DFT results

According to PBEsol, rock-salt HfC (space group Fm-3m) has a formation energy of -1.02 eV/atom. Measurements on it find a formation enthalpy of -1.192 eV/atom (298 K).